First-principles data

- GaTi2V2Se8 (Imm2, No. 44): DFT (r2SCAN) electron effective mass m* 0.95 m_e
- RbRe3Br10 (C2/m): r2SCAN+rVV10 electron effective mass m* 13.00 m_e
- NaLiCdTe2 (P3m1): r2SCAN+rVV10 electron effective mass m* 0.15 m_e
- K2Zr7Cl18 (P-1, No. 2): r2SCAN+rVV10 electron effective mass m* 4.80 m_e
- RbLiTlCl3 (P2_1/m, No. 11): r2SCAN+rVV10 electron effective mass m* 1.00 m_e
- Cs2UIBr5 (I4mm, No. 107): r2SCAN+U electron effective mass m* 9.50 m_e
- melilite-type Ba2ZnGe2OS6: DFT (r2SCAN) electron effective mass m* 0.31 m_e
- C20H14Co (P-1, No. 2): r2SCAN+rVV10 electron effective mass m* 3.00 m_e
- Ca2Sn3O8 (C2/m, No. 12): DFT (r2SCAN) electron effective mass m* 0.38 m_e
- Na4Pa3NpN8 (R-3m, No. 166): DFT (r2SCAN) electron effective mass m* 6.40 m_e
- Rb2LaPuTe4 (P2/m, No. 10): r2SCAN+rVV10 electron effective mass m* 8.80 m_e
- Fr2Mn3S4 (Ibam): r2SCAN+rVV10 electron effective mass m* 3.30 m_e
- TlPuCl4 (C2/c, No. 15): r2SCAN+rVV10 electron effective mass m* 27.00 m_e
- C9H13NOS2 (P2_1/m, No. 11): r2SCAN+rVV10 electron effective mass m* 10.00 m_e
- BaY2CoO5 (Pnma, No. 62): r2SCAN+U electron effective mass m* 2.60 m_e
- InIrSe3 (R-3, No. 148): r2SCAN+rVV10 electron effective mass m* 0.16 m_e
- zircon-type uranium(IV) silicate: r2SCAN+U electron effective mass m* 11.00 m_e
- SrPbBr2F2 (P4mm, No. 99): DFT (r2SCAN) electron effective mass m* 0.44 m_e
- C10H14ClMnN5O5 (P-1, No. 2): r2SCAN+rVV10 electron effective mass m* 5.40 m_e
- CuBe2GaTe4 (I-42m): r2SCAN+rVV10 electron effective mass m* 0.37 m_e
- rubidium perbromate (RbBrO4) (Pnma, No. 62): DFT (r2SCAN) electron effective mass m* 0.84 m_e
- RaCuP2O7 (P-1, No. 2): DFT (r2SCAN) electron effective mass m* 25.00 m_e
- Rb3La2NpSe6 (C2/m, No. 12): r2SCAN+rVV10 electron effective mass m* 0.58 m_e
- cesium hexafluoroscandate (Cs3ScF6) (P2_1/c, No. 14): DFT (r2SCAN) electron effective mass m* 0.49 m_e
- RbGaSi3O8 (P-1): DFT (r2SCAN) electron effective mass m* 0.50 m_e
- C18H28Br2 (P-1, No. 2): r2SCAN+rVV10 electron effective mass m* 4.60 m_e
- K2Hg2PtCl8 (C2/m, No. 12): r2SCAN+rVV10 electron effective mass m* 0.84 m_e
- Sr3Co2TaO9 (C2): r2SCAN+U electron effective mass m* 1.20 m_e
- ZnPo (P63mc): r2SCAN+rVV10 electron effective mass m* 0.02 m_e
- Cs3Ba(PO4)2 (C2/m, No. 12): DFT (r2SCAN) electron effective mass m* 1.70 m_e
- LiAc2HS3 (Immm): DFT (r2SCAN) electron effective mass m* 0.51 m_e
- HfH2Po (R3m, No. 160): DFT (r2SCAN) electron effective mass m* 0.32 m_e